Calculated properties

interfacial Ga in the Al(111)/Ti-TiN(111) coincidence interface (Ti-terminated TiN), 1 solute per 0.90 nm², 13:12 surface unit cell match, twist angle 16.1°, TiN strain -1.7% and -1.7%; r2SCAN meta-GGA (remark: not checked against measurements; an idealized interface, with no sites tried inside the TiN; the fracture surfaces are metastable; the conductor would break within itself first); ΔE_seg (free surface) for a solute moving from a bulk Al substitutional site onto the Al fracture surface, negative if bound: -0.47 eV